According to r2SCAN+rVV10, CsCl-type TlI (Pm-3m) has a mean on site force constant (Tl) of 16 N/m and a mean on site force constant (I) of 27 N/m.